First-principles data

Q: What does PBEsol with a finer k-mesh on r²SCAN+rVV10 geometries give for a shorted capacitor of polar (Pca21) Hf0.5Zr0.5O2 (001) between Mo(110) electrodes (8 cation planes thick, ordered alloy, at +2% biaxial strain, bcc Mo strained to fit the film, abrupt single-domain model, polarization counted from cubic fluorite) (remark: the same calculation in HSE06 missed its lab check)?
A: The electron barrier Φ$_{e}$ at the interface with positive bound polarization charge is 1.37 eV.

Task: estimate the RPBE on r²SCAN+rVV10 geometries result for a shorted capacitor of polar (Pca21) ZrO2 (001) between Ti-ended TiN(111) electrodes (8 cation planes thick, rock-salt TiN strained to fit the film, abrupt single-domain model, polarization counted from cubic fluorite, with 1/2 O added and 1/2 H added for each outermost cation at its top interface, polarized toward the top interface) (remark: the same calculation in HSE06 missed its lab check).
Answer: n-type SBH (polarization away from the interface) 0.75 eV, electron barrier Φ$_{e}$ at the interface with positive bound polarization charge 0.61 eV, hole barrier Φ$_{h}$ at the interface with negative bound polarization charge 3.24 eV and hole barrier Φ$_{h}$ at the interface with positive bound polarization charge 3.38 eV

Q: What does r²SCAN+rVV10 give for a shorted capacitor of polar (Pca21) Hf0.5Zr0.5O2 (001) between RuAl(110) electrodes (8 cation planes thick, ordered alloy, CsCl-type RuAl strained to fit the film, abrupt single-domain model, polarization counted from cubic fluorite, with 1/2 H added for each outermost cation at its top interface, polarized toward the top interface) (remark: the same calculation in HSE06 missed its lab check)?
A: The n-type SBH (polarization away from the interface) is 1.64 eV, the electron barrier Φ$_{e}$ at the interface with positive bound polarization charge is 1.90 eV, the hole barrier Φ$_{h}$ at the interface with negative bound polarization charge is 2.97 eV and the hole barrier Φ$_{h}$ at the interface with positive bound polarization charge is 2.71 eV.

Q: What does HSE06 band edges on the r²SCAN+rVV10 line-up give for a short-circuited TaC(111)/ZnO(0001)/TaC(111) capacitor with a wurtzite film and Ta-terminated electrodes (B1-phase TaC strained in plane to the film's lattice parameters, 8 cation layers in the film, monodomain) (remark: this method missed its lab check; an interface reacted; sensitive to the k-mesh; carriers spilled into the film in r2SCAN+rVV10, so barriers and fields reflect a pinned band edge, not the interface)?
A: The n-type SBH (polarization away from the interface) is -0.60 eV, the electron barrier Φ$_{e}$ at the interface with positive bound polarization charge is 0.46 eV, the hole barrier Φ$_{h}$ at the interface with negative bound polarization charge is 3.15 eV and the hole barrier Φ$_{h}$ at the interface with positive bound polarization charge is 2.09 eV.

Task: estimate the PBEsol on r²SCAN+rVV10 geometries result for the TiN/o-HfO$_{2}$/TiN stack in short circuit ((001)-oriented Pca2_1 film, Ti-terminated (111) electrodes) (8 cation planes thick, rock-salt TiN strained to fit the film, abrupt single-domain model, polarization counted from cubic fluorite, with 1 O added for each outermost cation at its top interface, polarized away from the top interface) (remark: the same calculation in HSE06 missed its lab check).
Answer: n-type SBH (polarization away from the interface) 1.35 eV, electron barrier Φ$_{e}$ at the interface with positive bound polarization charge 1.11 eV, hole barrier Φ$_{h}$ at the interface with negative bound polarization charge 3.03 eV and hole barrier Φ$_{h}$ at the interface with positive bound polarization charge 3.26 eV

Task: estimate the LDA on r²SCAN+rVV10 geometries result for a shorted capacitor of wurtzite Zn0.67Mg0.33O (0001) between B-ended ZrB2(0001) electrodes (8 cation planes thick, ordered alloy with zigzag chains of the rarer cation, AlB2-type ZrB2 strained to fit the film, abrupt single-domain model) (remark: the same calculation in HSE06 missed its lab check; carriers spilled into the film in r2SCAN+rVV10, so barriers and fields reflect a pinned band edge, not the interface).
Answer: n-type SBH (polarization away from the interface) -1.14 eV, electron barrier Φ$_{e}$ at the interface with positive bound polarization charge 0.78 eV, hole barrier Φ$_{h}$ at the interface with negative bound polarization charge 2.77 eV and hole barrier Φ$_{h}$ at the interface with positive bound polarization charge 0.85 eV

Task: estimate the PBEsol with a finer k-mesh on r²SCAN+rVV10 geometries result for an MFM capacitor at 0 V (ferroelectric: tetragonal P4mm BaTiO$_{3}$ (001), both electrodes: Fe (001)) (16 cation planes thick, ending in TiO2 below and BaO above, bcc Fe strained to fit the film, abrupt single-domain model, polarized away from the top interface) (remark: the same calculation in HSE06 missed its lab check; carriers spilled into the film in r2SCAN+rVV10, so barriers and fields reflect a pinned band edge, not the interface).
Answer: n-type SBH (polarization away from the interface) -0.08 eV, electron barrier Φ$_{e}$ at the interface with positive bound polarization charge -0.09 eV, hole barrier Φ$_{h}$ at the interface with negative bound polarization charge 1.91 eV and hole barrier Φ$_{h}$ at the interface with positive bound polarization charge 1.92 eV

Q: What does HSE06 band edges on the r²SCAN+rVV10 line-up give for a short-circuited Rh(111)/Hf$_{0.5}$Zr$_{0.5}$O$_{2}$(111)/Rh(111) capacitor with the film in the ferroelectric Pca2_1 phase (6 cation planes thick, ordered alloy, fcc Rh strained to fit the film, abrupt single-domain model, polarization counted from cubic fluorite, with 1/2 O added and 1/2 H added for each outermost cation at its top interface, polarized toward the top interface) (remark: this method missed its lab check)?
A: The n-type SBH (polarization away from the interface) is 2.57 eV, the electron barrier Φ$_{e}$ at the interface with positive bound polarization charge is 2.97 eV, the hole barrier Φ$_{h}$ at the interface with negative bound polarization charge is 3.18 eV and the hole barrier Φ$_{h}$ at the interface with positive bound polarization charge is 2.78 eV.

Q: What does PBEsol with a finer k-mesh on r²SCAN+rVV10 geometries give for t-PbZr$_{0.5}$Ti$_{0.5}$O$_{3}$(001) (space group P4mm) between TiC(001) electrodes in short circuit (16 cation planes thick, ending in (Zr,Ti)O2 below and PbO above, ordered alloy, rock-salt TiC strained to fit the film, abrupt single-domain model, polarized away from the top interface) (remark: the same calculation in HSE06 missed its lab check; the electrode is strained by up to 7.7%; carriers spilled into the film in r2SCAN+rVV10, so barriers and fields reflect a pinned band edge, not the interface)?
A: The n-type SBH (polarization away from the interface) is 1.34 eV, the electron barrier Φ$_{e}$ at the interface with positive bound polarization charge is -0.14 eV, the hole barrier Φ$_{h}$ at the interface with negative bound polarization charge is 1.08 eV and the hole barrier Φ$_{h}$ at the interface with positive bound polarization charge is 2.56 eV.

Q: What does r²SCAN+rVV10 give for a wurtzite ZnO(0001) film sandwiched between two Mo(110) electrodes under short-circuit boundary conditions (8 cation monolayers thick, bcc molybdenum strained to fit the film, single domain) (remark: the same calculation in HSE06 missed its lab check; an interface reacted; carriers spilled into the film in r2SCAN+rVV10, so barriers and fields reflect a pinned band edge, not the interface)?
A: The n-type SBH (polarization away from the interface) is -0.72 eV, the electron barrier Φ$_{e}$ at the interface with positive bound polarization charge is -0.61 eV, the hole barrier Φ$_{h}$ at the interface with negative bound polarization charge is 1.90 eV and the hole barrier Φ$_{h}$ at the interface with positive bound polarization charge is 1.79 eV.

Task: estimate the HSE06 band edges on the r²SCAN+rVV10 line-up result for the W/o-Hf$_{0.5}$Zr$_{0.5}$O$_{2}$/W stack in short circuit ((001)-oriented Pca2_1 film, (110)-oriented metal) (8 cation planes thick, ordered alloy, bcc W strained to fit the film, abrupt single-domain model, polarization counted from cubic fluorite, with Sr in place of all the outermost cations and 1 O removed for each outermost cation at its top interface, polarized toward the top interface) (remark: this method missed its lab check; the film became distorted at an interface).
Answer: n-type SBH (polarization away from the interface) 2.32 eV, electron barrier Φ$_{e}$ at the interface with positive bound polarization charge 2.97 eV, hole barrier Φ$_{h}$ at the interface with negative bound polarization charge 3.49 eV and hole barrier Φ$_{h}$ at the interface with positive bound polarization charge 2.84 eV

Task: estimate the HSE06 band edges on the r²SCAN+rVV10 line-up result for the RuO$_{2}$/o-Hf$_{0.5}$Zr$_{0.5}$O$_{2}$/RuO$_{2}$ stack in short circuit ((001)-oriented Pca2_1 film, O-terminated (100) electrodes) (8 cation planes thick, ordered alloy, rutile RuO2 strained to fit the film, abrupt single-domain model, polarization counted from cubic fluorite, with 1/2 O removed and 1/2 N added for each outermost cation at its top interface, polarized away from the top interface) (remark: this method missed its lab check; an electrode reconstructed; sensitive to spin).
Answer: n-type SBH (polarization away from the interface) 3.36 eV, electron barrier Φ$_{e}$ at the interface with positive bound polarization charge 2.37 eV, hole barrier Φ$_{h}$ at the interface with negative bound polarization charge 2.38 eV and hole barrier Φ$_{h}$ at the interface with positive bound polarization charge 3.37 eV

Q: What does PBEsol with a finer k-mesh on r²SCAN+rVV10 geometries give for a shorted capacitor of polar (Pca21) Hf0.5Zr0.5O2 (111) between Pt(111) electrodes (6 cation planes thick, ordered alloy, fcc Pt strained to fit the film, abrupt single-domain model, polarization counted from cubic fluorite, with 1/2 O removed for each outermost cation at its top interface, polarized away from the top interface) (remark: the same calculation in HSE06 missed its lab check)?
A: The n-type SBH (polarization away from the interface) is 1.85 eV, the electron barrier Φ$_{e}$ at the interface with positive bound polarization charge is 2.06 eV, the hole barrier Φ$_{h}$ at the interface with negative bound polarization charge is 2.18 eV and the hole barrier Φ$_{h}$ at the interface with positive bound polarization charge is 1.97 eV.

Q: What does PBEsol with a finer k-mesh on r²SCAN+rVV10 geometries give for a shorted capacitor of tetragonal (P4mm) BaTiO3 (001) between Cr(001) electrodes (16 cation planes thick, ending in TiO2 below and BaO above, bcc Cr strained to fit the film, abrupt single-domain model, polarized away from the top interface, reached by spontaneous reversal from the opposite polarity) (remark: the same calculation in HSE06 missed its lab check; carriers spilled into the film in r2SCAN+rVV10, so barriers and fields reflect a pinned band edge, not the interface; electrons in the film probably pin an interface's barrier)?
A: The n-type SBH (polarization away from the interface) is -0.51 eV, the electron barrier Φ$_{e}$ at the interface with positive bound polarization charge is 0.10 eV, the hole barrier Φ$_{h}$ at the interface with negative bound polarization charge is 2.35 eV and the hole barrier Φ$_{h}$ at the interface with positive bound polarization charge is 1.74 eV.

Task: estimate the TASK on r²SCAN+rVV10 geometries result for the Ru/o-HfO$_{2}$/Ru stack in short circuit ((111)-oriented Pca2_1 film, (0001)-oriented metal) (6 cation planes thick, hcp Ru strained to fit the film, abrupt single-domain model, polarization counted from cubic fluorite, with 1/2 O added and 1/2 H added for each outermost cation at its top interface, polarized toward the top interface) (remark: the same calculation in HSE06 missed its lab check).
Answer: n-type SBH (polarization away from the interface) 2.66 eV, electron barrier Φ$_{e}$ at the interface with positive bound polarization charge 2.95 eV, hole barrier Φ$_{h}$ at the interface with negative bound polarization charge 3.18 eV and hole barrier Φ$_{h}$ at the interface with positive bound polarization charge 2.89 eV

Q: What does PBEsol on r²SCAN+rVV10 geometries give for a wurtzite Al$_{0.67}$Sc$_{0.33}$N(0001) film sandwiched between two Mo(110) electrodes under short-circuit boundary conditions (8 cation planes thick, ordered alloy with zigzag chains of the rarer cation, bcc Mo strained to fit the film, abrupt single-domain model, with Ru in place of the metal of the electrode's first plane at its top interface, polarized toward the top interface) (remark: the same calculation in HSE06 missed its lab check; an electrode reconstructed)?
A: The n-type SBH (polarization away from the interface) is 0.82 eV, the electron barrier Φ$_{e}$ at the interface with positive bound polarization charge is 1.08 eV, the hole barrier Φ$_{h}$ at the interface with negative bound polarization charge is 2.03 eV and the hole barrier Φ$_{h}$ at the interface with positive bound polarization charge is 1.78 eV.